| compound | system | method | remark | electric quadrupole interaction constant C_Q(⁶⁷Zn) [MHz] |
|---|---|---|---|---|
| amorphous In-Zn oxide (In:Zn = 1:3) | Zn atom (bonded to 4 O; 3.85 Å from the defect) at an O vacancy (charge +2; the missing O was bonded to 3 In and 1 Zn; nearest metals In at 2.0 Å, Zn at 2.3 Å, In at 2.4 Å, In at 2.7 Å and In at 3.5 Å) | LAK on r2SCAN geometries | such values missed their lab check; a learned potential made the glass; includes a lasting rearrangement of the glass | 26.1 |